First-principles data

triclinic Ir₄Ni₅W (P1̄, No. 2) was studied in r²SCAN, where its μ_0M equals 0.25 T and its spin polarization at the Fermi level equals 3 %.